First-principles data

Task: estimate the HSE06 with spin–orbit coupling result for In0.0625Al0.25Ga0.6875As/In0.125Ga0.875As0.75P0.25, pseudomorphic on In0.125Al0.875As(001).
Answer: electron barrier from the first layer into the second -0.144 eV, hole barrier from the first layer into the second -0.0722 eV, calculated first layer's gap 1.44 eV and calculated second layer's gap 1.22 eV

Q: What does r2SCAN give for V3W/a-ZrO2 (remark: a learned potential made the glass; this method failed a lab check: effective work function on HfO₂)?
A: The effective work function is 3.93 eV.